Simulation summary

r²SCAN gives a neutral zirconium-site vacancy in half-Heusler ZrRuSb (Zr-rich regime) a defect formation energy of 2.3 eV.
r²SCAN predicts that a neutral bismuth-site vacancy in Y5Si2Bi (I4/mcm) (Bi-rich regime) (remark: ends as Si on Bi's site, 4.5 Å from a vacancy of Si) has a defect formation energy of 3.6 eV.
r²SCAN predicts that a neutral strontium-site vacancy in SrCa2Pd2Pt7 (R-3m) (Sr-rich regime) (remark: ends as Ca on Sr's site beside a vacancy of Ca) has a defect formation energy of 3.7 eV.
r²SCAN predicts that a neutral titanium-site vacancy in TiPd2 (I4/mmm) (Ti-rich regime) (remark: ends as Pd on Ti's site beside a vacancy of Pd) has a defect formation energy of 2.8 eV.
r²SCAN gives a neutral calcium-site vacancy in CaMgGeO4 olivine (Ca-rich regime) (remark: ends as Mg on Ca's site beside a vacancy of Mg) a defect formation energy of 11.1 eV.
r²SCAN predicts that a neutral indium-site vacancy in TaPt9In2 (P4/mmm) (In-rich regime) (remark: ends as Ta on In's site beside a vacancy of Ta) has a defect formation energy of 2.2 eV.
r²SCAN gives a neutral Ti vacancy in Sc5TiN6 (C2/m) (Ti-rich) (remark: ends as Sc on Ti's site beside a vacancy of Sc) a defect formation energy of 5.1 eV.
r²SCAN gives a neutral tin-site vacancy in L21 Rh2MnSn (Sn-rich regime) (remark: ends as Mn on Sn's site beside a vacancy of Mn) a defect formation energy of 2.0 eV.
r²SCAN predicts that a neutral titanium-site vacancy in Ti3Sn2O10 (Cmm2) (Wyckoff position 2b (0, 0.5, 0.09), in the Ti-rich limit) has a defect formation energy of 13.9 eV.
r²SCAN gives a neutral silicon-site vacancy in benitoite-type BaSi4O9 (silicon-rich environment, crystallographic site 6k at (x, y, z) = (0.45, 0.03, 0.25)) a defect formation energy of 12.2 eV.
r²SCAN predicts that a neutral manganese-site vacancy in MnCoAl2 (P4/mmm) (Mn-rich regime) (remark: ends as Co on Mn's site beside a vacancy of Co) has a defect formation energy of 1.1 eV.
r²SCAN predicts that a neutral palladium-site vacancy in LaYPd2Ga2 (P-3m1) (Pd-rich regime) (remark: ends as Ga on Pd's site beside a vacancy of Ga) has a defect formation energy of 1.9 eV.
r²SCAN predicts that a neutral strontium-site vacancy in Sr2AuN (Cmcm) (Wyckoff position 4c at (0, 0.29, 0.25), Sr-rich limit) (remark: ends as Au on Sr's site beside a vacancy of Au) has a defect formation energy of 2.9 eV.
r²SCAN predicts that a neutral Lu vacancy in CaLu2O4 (Pnma) (site 4c at 0.08 0.25 0.39, Lu-rich) (remark: ends as Ca on Lu's site, 3.8 Å from a vacancy of Ca) has a defect formation energy of 11.8 eV.
r²SCAN gives a neutral Nb vacancy in Nb4VS8 (P63/mmc) (site 2b at 0 0 0.25, Nb-rich) (remark: ends as V on Nb's site beside a vacancy of V) a defect formation energy of 4.0 eV.
r²SCAN predicts that a neutral germanium-site vacancy in stannite-type Cu2HgGeS4 (Ge-rich regime) (remark: ends as Cu on Ge's site beside a vacancy of Cu) has a defect formation energy of 2.0 eV.
r²SCAN gives a neutral silicon-site vacancy in Cu2SiS3 (Cmc21) (Si-rich regime) (remark: ends as Cu on Si's site beside a vacancy of Cu) a defect formation energy of 2.2 eV.
r²SCAN gives a neutral germanium-site vacancy in Mn2GeS4 (Pnma) (Ge-rich regime) (remark: ends as Mn on Ge's site beside a vacancy of Mn) a defect formation energy of 2.8 eV.
r²SCAN gives a neutral Ru vacancy in Sr2YRuO6 (P21/c) (Ru-rich) (remark: ends as Y on Ru's site beside a vacancy of Y) a defect formation energy of 9.2 eV.
r2SCAN+rVV10 predicts that a neutral cadmium-site vacancy in Ag2CdSiTe4 (I-42m) (Cd-rich regime) (remark: ends as Ag on Cd's site, 4.5 Å from a vacancy of Ag) has a defect formation energy of 1.3 eV.
r²SCAN predicts that a neutral tin-site vacancy in CaCuSn (Imm2) (4d site (0, 0.1, 0.71), under Sn-rich conditions) (remark: ends as Cu on Sn's site beside a vacancy of Cu) has a defect formation energy of 2.0 eV.
r²SCAN gives a neutral Si vacancy in SiC (P63mc) (site 2b at 1/3 2/3 0.88, Si-rich) a defect formation energy of 7.5 eV.
r²SCAN predicts that a neutral germanium-site vacancy in ordered Ge0.5Si0.5S2 (I-4) (Ge-rich regime) (remark: ends as Si on Ge's site beside a vacancy of Si) has a defect formation energy of 3.5 eV.
r²SCAN gives a neutral gallium-site vacancy in Mn2VGa (Fm-3m) (Ga-rich regime) (remark: ends as V on Ga's site beside a vacancy of V) a defect formation energy of 1.9 eV.
r²SCAN predicts that a neutral germanium-site vacancy in Hf3Ni4Ge4 (Immm) (4h site at (0, 0.2, 0.5), Ge-rich conditions) (remark: ends as Ni on Ge's site, 4.5 Å from a vacancy of Ni) has a defect formation energy of 2.4 eV.
r²SCAN predicts that a neutral bismuth-site vacancy in Ag3BiCd2O6 (C2/m) (Bi-rich regime) (remark: ends as Ag on Bi's site beside a vacancy of Ag) has a defect formation energy of 6.1 eV.
r²SCAN predicts that a neutral Sn vacancy in Cu2ZnSnS4 (I-42m) (Sn-rich) (remark: ends as Cu on Sn's site beside a vacancy of Cu) has a defect formation energy of 2.3 eV.
r²SCAN gives a neutral oxygen-site vacancy in tetragonal LaVO4 (O-rich regime) a defect formation energy of 5.7 eV.
r²SCAN gives a neutral Mn vacancy in MnCo4Al5 (P4/mmm) (Mn-rich) a defect formation energy of 1.1 eV.
r²SCAN gives a neutral thulium-site vacancy in KTm2Cu3Se5 (Cmcm) (Tm-rich regime) (remark: ends as another defect, in which one Cu atom has left its own site and ends 1.6 Å from the empty one) a defect formation energy of 5.7 eV.
r²SCAN gives a neutral aluminum-site vacancy in ordered In0.75Al0.25P (P-43m) (Al-rich regime) (remark: ends as P on Al's site beside a vacancy of P) a defect formation energy of 4.5 eV.
r2SCAN+rVV10 gives a neutral silicon-site vacancy in Cu2MgSiTe4 (I-42m) (Si-rich regime) (remark: ends as Cu on Si's site, 4.2 Å from a vacancy of Cu) a defect formation energy of 1.4 eV.